orthorhombic AlTaO4(010) contacted by cubic LaSn3(110); r²SCAN+rVV10 with HSE06 band edges (remark: this method failed a lab check: a barrier's change between two metals on one substrate); ΦBn 0.67 eV; ΦBp 4.31 eV
Fd-3m LuRh2(100) on Pna21 ZnGeN2(010); r²SCAN+rVV10 with HSE06 band edges (remark: this method failed a lab check: a barrier's change between two metals on one substrate); ΦBn 1.43 eV; ΦBp 1.84 eV
B0.8Zn0.2O1.4 on GaN; r²SCAN with hybrid band edges (remark: a learned potential made the glass; this method failed a lab check: barrier for electrons); electron injection barrier 3.395 eV
antiferroelectric PbZrO3(100) contacted by hexagonal TaSi2(10-10); r²SCAN+rVV10 with HSE06 band edges (remark: this method failed a lab check: a barrier's change between two metals on one substrate); ΦBn 1.24 eV; ΦBp 2.30 eV
orthorhombic Ag2GeO3(001) contacted by antifluorite Ir2P(110); r²SCAN+rVV10 with HSE06 band edges (remark: this method failed a lab check: a barrier's change between two metals on one substrate); ΦBn 0.30 eV; ΦBp 0.94 eV
P-62m TaN(10-11) on P-43m Cu3TaSe4(110); r²SCAN+rVV10 with HSE06 band edges (remark: this method failed a lab check: a barrier's change between two metals on one substrate); ΦBn 1.24 eV; ΦBp 1.15 eV
Sn in place of Si at the interface of CoSi2(001) on Si(001), sevenfold, 1.69×10¹⁴ per cm²; hybrid DFT (HSE06) (remark: a lone dopant may differ; an idealized interface; the same calculation in r2SCAN failed its lab check); n-type Schottky barrier height 0.68 eV; p-type Schottky barrier height 0.47 eV
AlGaN2(10-10) with a TiAl3 overlayer; r²SCAN with HSE06 band edges (remark: this method failed its lab check); ΦBn 0.99 eV; ΦBp 3.20 eV